First-principles data

Within HSE06 on r2SCAN geometries, an O atom (bonded to 2 In, 1 Ga and 1 Zn; 3.43 Å from the defect) at an O vacancy holding two H (charge 0; as two H on metals; the missing O was bonded to 1 In, 1 Ga and 2 Zn; nearest metals Ga at 1.9 Å, Zn at 2.1 Å, Zn at 3.1 Å, In at 3.3 Å and In at 3.4 Å) in amorphous InGaZnO4 quenched at 270 K/ps (remark: such values missed their lab check; a learned potential made the glass; includes a lasting rearrangement of the glass) is found to have a ¹⁷O C_Q of 3.02 MHz.